DFT results

Mo, (111) face, film thickness 4.5 Å / MEAM (force field) / surface energy γ: 3.1 J m-2 [experimental value: Mo (Im-3m): mean surface energy = 1.96 J/m² (solid-vapor, at the melting point)]
Pb3Sn2Se2Te3 (Imm2) / DFT (PBEsol) (remark: without LO-TO splitting) / highest phonon wavenumber at q = 0 (without LO–TO splitting): 135 1/cm
SrSbBr (Fdd2, No. 43), (100) face, film thickness 6.2 Å / PBE0@PBE (remark: doubtful: the cells may differ in a second way, such as a distortion that only some of them made, so their differences needn't come from the stated change) / calculated minimum direct band gap: 1.277 eV
InN, (11-20) face, film thickness 3.6 Å / PET-OMat-S (machine-learned potential) / surface energy γ: 1.1 J m-2
Re3N (Amm2), W substituting for Re (12-fold site), under +3% of biaxial strain in the (11-20) plane, 1 in 24 / DFT-LDA / electronic density of states near the Fermi level (within about 0.4 eV): 0.481 states/eV per atom
cubic Li2S, (111) face, film thickness 13.1 Å / DFT (PBEsol) / EA: 1.1 eV
FeNi3B4 (Amm2, No. 38), (010) face, film thickness 5.7 Å / DFT (PBEsol) / average nearest-neighbor distance: 1.889 Å / film thickness measured between the outermost atomic centers: 4.597 Å / minimum atomic pair distance r_min: 1.663 Å
PtPd3Ni2Si3 (Amm2, No. 38), (010) face, film thickness 21.1 Å / DFT (PBEsol) / surface energy γ: 2.1 J m-2
CsGeBr3 (I4/mcm, No. 140) / PET-OMAD-S (machine-learned potential) / cell volume per atom: 33 Å³ per atom
AlIn (P4/mmm) / r2SCAN meta-GGA (remark: doubtful: the cell and its end members may not have kept one structure) / mixing energy relative to Al and In in the Fm-3m structure: 204.1 meV/atom
β-Y2Si2O7 (C2/m), neutral Y vacancy, 33-atom cell / BLYP / M_tot per cell: 2.997 Bohr magnetons / maximum local spin moment: 0.302 Bohr magnetons
TiSi2O6 (C222, No. 21) / DFT (PBEsol) / cell length a: 5.150 Å / unit-cell parameter b: 9.424 Å / unit-cell parameter c: 5.818 Å
BaMoS3 (P63/mmc) / DFT (PBEsol) / electronic density of states near the Fermi level (within about 0.2 eV): 0.415 states/eV per atom / spin polarization near the Fermi level: 66.60 % / maximum local spin moment: 0.846 Bohr magnetons
TiPdGe (P-62m, No. 189), (10-10) face, film thickness 15.1 Å / DFT (PBEsol) / average nearest-neighbor distance: 2.538 Å / film thickness measured between the outermost atomic centers: 13.87 Å / minimum atomic pair distance r_min: 2.416 Å
Sn3SeTe2 (P-3m1, No. 164) / HSE06 hybrid DFT (remark: doubtful: the k-points may have missed a band edge, or a crossing of bands) / calculated ε(lowest unoccupied) − ε(highest occupied): 0.081 eV
CoNiSi4 (R-3m, No. 166), neutral point defect Co_{i}, supercell size: 24 atoms / RPBE / electronic density of states near the Fermi level (within about 0.4 eV): 0.216 states/eV per atom